First-principles data

We ran r2SCAN with semicore states on an O atom (bonded to 1 In, 1 Ga and 2 Zn at 1.89 to 2.17 Å) in melt-quenched amorphous InGaZnO₄ (quench rate 270 K/ps) (pristine, quenched model 1) (remark: such values missed their lab check; a learned potential made the glass) and found that its ¹⁷O quadrupolar coupling constant C_Q is -2.27 MHz.

When an O atom (bonded to 3 Ga at 1.85 to 1.90 Å) (the lower in coupling of 2 such) in amorphous form of Ga₂O₃ (pristine, quenched model 3) is calculated with r2SCAN meta-GGA (remark: such values missed their lab check; a learned potential made the glass), the ¹⁷O quadrupolar coupling constant C_Q is 4.50 MHz and the EFG asymmetry parameter η is 0.25.

When an O atom (bonded to 3 In and 1 Zn; 2.50 Å from the defect) at interstitial H (charge -1; as H on metal; nearest metals In at 1.8 Å, In at 1.9 Å, Zn at 2.9 Å, In at 3.0 Å and Zn at 3.4 Å) in In-Zn-O in the amorphous phase (In:Zn at. ratio 2:1) is calculated with HSE06 on r2SCAN geometries (remark: such values missed their lab check; a learned potential made the glass; usually not the lowest form at this charge; the sign means little, as η is near 1), the ¹⁷O quadrupolar coupling constant C_Q is -3.10 MHz.

We ran r2SCAN meta-GGA on an O atom (bonded to 2 In and 1 Ga at 1.84 to 2.21 Å) (the higher in coupling of 2 such) in In-Ga-O in the amorphous phase (In:Ga at. ratio 1:2) (pristine, quenched model 2) (remark: such values missed their lab check; a learned potential made the glass) and found that its ¹⁷O quadrupolar coupling constant C_Q is 5.14 MHz and its EFG asymmetry parameter η is 0.65.

We ran HSE06 on r2SCAN geometries on an O atom (bonded to 4 Zn; 2.64 Å from the defect) at interstitial H (charge -1; as H on metal; nearest metals Zn at 1.7 Å, Zn at 1.8 Å, Zn at 2.4 Å, Zn at 2.6 Å and Zn at 2.6 Å) in amorphous InGaZnO_x (In/Ga/Zn molar ratio 1/1/4) (remark: such values missed their lab check; a learned potential made the glass; usually not the lowest form at this charge) and found that its ¹⁷O quadrupolar coupling constant C_Q is 3.12 MHz.

When an O atom (bonded to 1 In and 3 Zn at 2.00 to 2.11 Å) in amorphous InGaZnO_x (In/Ga/Zn molar ratio 4/2/3) (pristine, quenched model 4) is calculated with r2SCAN meta-GGA (remark: such values missed their lab check; a learned potential made the glass), the ¹⁷O quadrupolar coupling constant C_Q is -3.30 MHz and the EFG asymmetry parameter η is 0.48.

We ran HSE06 on r2SCAN geometries on an O atom (bonded to 1 Ga and 3 Zn; 3.95 Å from the defect) at interstitial H (charge -1; as a hydroxyl; nearest metals Zn at 2.3 Å, Zn at 2.5 Å, In at 2.6 Å, In at 2.6 Å and In at 2.9 Å) in amorphous In-Ga-Zn oxide (In:Ga:Zn = 3:1:2) (remark: such values missed their lab check; a learned potential made the glass; it may ionize in a larger cell; metals trap two of the electrons, and in HSE06 such forms are almost never as stable as charge +1) and found that its ¹⁷O quadrupolar coupling constant C_Q is 0.99 MHz.

When an O atom (bonded to 2 Ga and 1 Zn at 1.82 to 1.99 Å) in amorphous InGaZnO_x (In/Ga/Zn molar ratio 1/1/2) (pristine, quenched model 2) is calculated with LAK on r2SCAN geometries (remark: such values missed their lab check; a learned potential made the glass), the ¹⁷O quadrupolar coupling constant C_Q is 5.15 MHz.

When an O atom (bonded to 1 In, 1 Ga and 2 Zn at 1.90 to 2.12 Å) in amorphous InGaZnO_x (In/Ga/Zn molar ratio 5/1/6) (pristine, quenched model 2) is calculated with r2SCAN with semicore states (remark: such values missed their lab check; a learned potential made the glass), the ¹⁷O quadrupolar coupling constant C_Q is -1.25 MHz.